Calculated properties

Q: What does r2SCAN+rVV10 give for the (110) surface of RuPtNiAl3 (space group P4mm) (6.4 Å film)?
A: The work function Φ is 4.92 eV.

Q: What does HSE give for the (100) surface plane of tetragonal Ag<sub>3</sub>Te (space group I4/mmm) (t<sub>film</sub> = 10.7 Å)?
A: The work function Φ is 4.28 eV.

Q: What does r²SCAN give for a (11-20) film of SrPdSb (about 9 Å thick (on the ordered crystal's own axes), with As for the outermost Sb)?
A: The work function Φ is 3.59 eV.

Task: estimate the LDA result for a (110) film of MgAgBi (about 12 Å thick).
Answer: work function Φ 4.33 eV

Task: estimate the r²SCAN result for the (110) surface plane of tetragonal Pt<sub>5</sub>Cu (space group P4/mmm) (t<sub>film</sub> = 7.8 Å).
Answer: work function Φ 5.56 eV

Q: What does r²SCAN give for the (110) surface plane of tetragonal TiNb<sub>2</sub>Mo<sub>3</sub> (space group P4/mmm) (t<sub>film</sub> = 9.0 Å)?
A: The work function Φ is 4.52 eV.

Task: estimate the r²SCAN result for the (100) surface plane of tetragonal LaAuAgGe<sub>2</sub> (space group I-4m2) (t<sub>film</sub> = 4.4 Å).
Answer: work function Φ 3.92 eV

Q: What does MGGAC give for a (100)-oriented film of Ta<sub>5</sub>Ga<sub>3</sub> (about 10 Å thick, with indium in place of the outermost gallium)?
A: The work function Φ is 4.41 eV.